At the PET-MAD-S 1.6 (machine-learned potential) level, trigonal At1 Co1 O6 Sr1 (space group P312, No. 149) shows a V/N of 14 Å³ per atom.
According to r²SCAN, an arsenic atom occupying a bismuth lattice site (AsBi) in orthorhombic Bi1 Ga1 Hf2 Ni2 (space group Fdd2, No. 43) (on 1 of 4 sublattice sites) has an energy of substitution of -1.4 eV.
According to HSE06, tetragonal Hf3 Si2 (space group P4/mbm, No. 127) has a near-Fermi-level density of states (DOS, window half-width ≈ 0.4 eV) of 0.503 states/eV per atom.
According to r²SCAN, a neutral platinum antisite on the zirconium site (PtZr) in tetragonal Mg1 Pt2 Zr2 (space group P4/mbm, No. 127) (supercell size: 30 atoms) has an avg. 1NN radial relaxation around the defect (+ outward, − inward) of 0.019 Å and a maximum atomic displacement in the host lattice of 0.388 Å.
According to PET-OMAD-S (machine-learned potential), monoclinic K3 Sb2 (space group C2/c, No. 15) (remark: without LO-TO splitting) has a highest-frequency Γ mode without LO–TO splitting of 180 1/cm.
At the PBEsol level, Re substituting for Zn in LiNbO3-type ZnSnO3 (space group R3c) (1 in 8) (remark: doubtful: differences from other cells or methods may come from unequal k-meshes, smearings or other settings) shows a largest atomic spin magnetic moment of 1.508 Bohr magnetons.
According to HSE06, the (100) surface of Cs2RbNbOF5 (space group I4mm) (6.6 Å film) (remark: doubtful: it includes the strain energy of another functional's geometry) has a surface energy per unit area of 0.2 J/m².
At the LDA level, Fe2SiGe (space group P4/mmm) (remark: doubtful: it includes the strain energy of another functional's geometry) shows a ΔH_mix relative to FeSi (Pm3̄m) and FeGe (Pm3̄m) of 38.02 meV per atom.
At the PBEsol level, Ca substituting for Ba (site 1 of 2) in Ba3ScRu2O9 (space group P-3m1) (1 in 6) shows a near-Fermi-level density of states (DOS, window half-width ≈ 0.4 eV) of 0.511 states/eV per atom, a total spin moment ms of the cell of 0.001 Bohr magnetons and a largest atomic spin magnetic moment of 1.009 Bohr magnetons.
According to PBEsol, the (0001) face of hexagonal Ge2 Hf1 (space group P6₂22, No. 180) (11.6 Å thin film) has a computed VBM–CBM gap of 0.0 eV. As measured, bulk Ge2 Hf1 (Cmcm) has a band gap of 0 eV (a metal, no gap).
At the PBEsol+DMFT level, a (100) surface slab of B1 W1 (thickness ≈ 10 Å, V substituted for the outermost W) shows a computed VBM–CBM gap of 0.0 eV.
At the SevenNet-0+D3(BJ) (machine-learned potential) level, monoclinic Br1 Cd2 Cl3 F2 K2 (space group Pm, No. 6) shows a V/N of 27 Å³ per atom.
At the BEEF-vdW level, Mo2Si (space group I4/mcm) shows a near-Fermi-level density of states (DOS, window half-width ≈ 0.4 eV) of 0.765 states/eV per atom.
According to HSE06, neutral carbon at an interstitial site (Cᵢ) in orthorhombic Ge1 Ir1 Ti1 (space group Pnma, No. 62) (supercell size: 24 atoms) has a near-Fermi-level density of states (DOS, window half-width ≈ 0.4 eV) of 0.430 states/eV per atom.
At the MACE-MPA-0 (machine-learned potential) level, tetragonal Co4 Hf5 Zn1 (space group P4/mmm, No. 123) shows a bulk modulus B of 136 GPa.
At the LDA level, a thallium atom occupying an indium lattice site (TlIn) (11-fold site) in trigonal In3 Pd2 (space group P3̄m1, No. 164) (on 1 of 27 sublattice sites) shows a near-Fermi-level density of states (DOS, window half-width ≈ 0.4 eV) of 0.283 states/eV per atom.
According to MACE-MPA-0 (machine-learned potential), rhombohedral Co1 Ni3 Pd3 (space group R3m, No. 160) has a bulk modulus B of 180 GPa.
At the r²SCAN level, the (112̄0) face of rhombohedral Gd1 K1 S2 (space group R3̄m, No. 166) (6.1 Å thin film) shows an electron affinity (EA) of 2.5 eV.
At the r²SCAN level, Cu substituting for Pd in CaPd4Sn2 (space group I4/mcm) (1 in 16) (remark: doubtful) shows an energy of substitution of 0.7 eV.
At the LDA level, Ag substituting for Zn (site 1 of 3) in CaZn11 (space group I41/amd) (1 in 22) shows a near-Fermi-level density of states (DOS, window half-width ≈ 0.4 eV) of 0.208 states/eV per atom.
At the LDA level, the (010) face of orthorhombic Al6 Cu2 Ru1 W1 (space group Amm2, No. 38) (8.5 Å thin film) shows a work function φ of 4.4 eV.
At the PET-OMat-S (machine-learned potential) level, monoclinic Au1 Ni4 (space group C2/m, No. 12) shows a bulk modulus B of 183 GPa.
According to PET-OMat-S (machine-learned potential), the neutral manganese vacancy (VMn) in tetragonal Co1 Mn1 Ni1 Pd1 (space group P4₂/mmc, No. 131) (relative to the pure elements, supercell of 32 atoms) has a defect formation enthalpy ΔHf of 2.0 eV.
At the r²SCAN level, the (100) face of matlockite-type BaFI (11.5 Å thin film) (remark: doubtful: it includes the strain energy of another functional's geometry) shows a surface energy per unit area of 0.4 J/m².